CdZn3Te3S (Amm2); DFT-r2SCAN (remark: doubtful); static permittivity: 10.4
Ga2Al3P3As2 (R3m), -0.5% biaxial strain in the (0001) plane; DFT-PBEsol; static permittivity: 11.9
YScAl2N4 (C2/m), +1.2% biaxial strain in the (010) plane; DFT-PBEsol; static permittivity: 38.6
AlNbO4 (aluminium niobate) (F-43m), at 8 GPa; DFT-PBEsol; static permittivity: 3.8; vs experimental value: AlNbO4 (C2/m) at ambient pressure: static permittivity = 12 (ceramic, microwave frequency)
Mg5STe4 (I-4); DFT-PBEsol; static permittivity: 8.0
In4S4TeSe (Imm2); DFT-r2SCAN; static permittivity: 7.8
CsAuCl6 (R-3); DFT-PBEsol (remark: doubtful); static permittivity: 6.9
MgCd2S3 (Cmc21); DFT-r2SCAN; static permittivity: 7.9
Li2SnN2 (P-3m1); DFT-PBEsol; static permittivity: 17.2
Y2Ag2Te3Se (Cm); DFT-PBEsol (remark: doubtful); static permittivity: 19.6
B-vanadium(V) oxide (C2/c), +3% shear strain between [001] and [010]; DFT-r2SCAN; static permittivity: 74.1; vs experimental value: unstrained V2O5 (Pmmn): static permittivity = 13.84
chalcopyrite silver aluminium telluride, +0.8% biaxial strain in the (110) plane; DFT-PBEsol (remark: doubtful); static permittivity: 11.0
Cs2AuAlH6 (Cm); DFT-r2SCAN; static permittivity: 6.9
ZnGa2STe3 (P1); DFT-r2SCAN; static permittivity: 11.2
Cd2SiO4 (cadmium orthosilicate) (I-42m); r2SCAN+D3(BJ)-ATM; static permittivity: 7.2
Ga2S2Te (I41md), +3% uniaxial strain along [100]; DFT-r2SCAN; static permittivity: 8.4
tetragonal perovskite strontium hafnate, +1% biaxial strain in the (001) plane; DFT-PBEsol; static permittivity: 55.2; vs experimental value: unstrained SrHfO3 (Pnma): static permittivity = 19 (approximate value)
KScTe2 (R-3m); DFT-PBEsol (remark: doubtful); static permittivity: 16.4
Ba3SnS4 (Pmm2); DFT-PBEsol (remark: doubtful); static permittivity: 33.4
AgSnCl3 (P1); DFT-PBEsol; static permittivity: 17.4
SrCa3Te3S (Amm2); DFT-PBEsol; static permittivity: 13.9
RbK3Zn2Se4 (Cm); DFT-PBEsol; static permittivity: 8.8
SbNO (Cc), +1% biaxial strain in the (001) plane; DFT-r2SCAN; static permittivity: 7.2
Li3NbO4 (lithium orthoniobate) (I-42m); GAM; static permittivity: 6.9; vs experimental value: Li3NbO4 (phase not stated): static permittivity = 15.8 (ceramic, at microwave frequency, sintered at 930 °C for 2 h)